First-principles data

We ran r2SCAN with semicore states on an In atom (bonded to 5 O at 2.06 to 2.29 Å) in amorphous In-Ga-Zn oxide (In:Ga:Zn = 10:1:1) (defect-free, quenched sample 5) (remark: such values missed their lab check, which had only other elements; a learned potential made the glass) and found that its ¹¹⁵In nuclear quadrupole coupling constant (C_Q) is 267 MHz.